BeTlBr3 in C2/m, (001) surface, 5.4 Å film / HSE / calculated minimum vertical band gap: 4.931 eV
Cu4BaAs2 in R-3m, neutral barium vacancy (VBa), supercell size: 28 atoms / GGA-PBEsol / electronic DOS in a window of about ±0.4 eV centered on the Fermi energy: 0.277 states/eV per atom
Ni8Ir in I4/mmm, neutral antisite iridium on the nickel sublattice (IrNi) (next to 1 Ir and 11 Ni), supercell size: 27 atoms / GGA-PBEsol / electronic DOS in a window of about ±0.4 eV centered on the Fermi energy: 1.492 states/eV per atom / spin polarization P close to the Fermi level: -35.83 % / largest single-site spin moment (m_max): 0.716 μB
MnTi4Zr in C2/m / GGA-PBEsol / electronic DOS in a window of about ±0.4 eV centered on the Fermi energy: 1.031 states/eV per atom / G_VRH: 56.57 GPa / Hill-averaged Young's modulus: 147.9 GPa / ν (Hill average): 0.308
In2ZnTi in P4/mmm, lithium atom occupying a zinc lattice site (LiZn), on 1 of 8 sublattice sites / HSE / ΔE_sub: -0.52 eV
WHfSi2C4 in P3m1, germanium atom occupying a carbon lattice site (GeC) (next to 4 Si), on 1 of 16 sublattice sites / GGA-PBEsol / ΔE_sub: 2.22 eV
Ga3NP2 in Imm2 / HSE / calculated largest gap near EF: 1.165 eV / calculated electronic gap between occupied and empty levels: 1.165 eV
Au4AgZn2Al in R-3m, neutral Zn-on-Ag antisite, 32-atom cell, from the pure elements / PET-OMAD-S (machine-learned potential) / E_f: -0.27 eV
Ti3WO8 in P2/m, neutral titanium vacancy (VTi) (site 2 of 2), supercell size: 24 atoms / PBEsol+DMFT / largest screened d-shell local moment in the paramagnetic phase: 0.013 μB / maximum instantaneous local moment of a d shell: 1.188 μB
ZrHf6C3N4 in C2/m, neutral carbon vacancy (VC) (site 2 of 2), supercell size: 42 atoms / HSE / electronic DOS in a window of about ±0.4 eV centered on the Fermi energy: 0.198 states/eV per atom
RuNi3Cu2 in P3m1 / GGA-PBEsol / magnetic moment: 0.22 μ_B/atom
SnTaTi2(110) in P4/mmm, 4.8 Å thick film / PET-OMat-S (machine-learned potential) / E_surf: 1.50 J/m²